First-principles data

At the PBEsol level, CaTaO3 in Pm-3m shows a DOS near E$_{F}$ (about ±0.4 eV) of 0.231 states/eV per atom.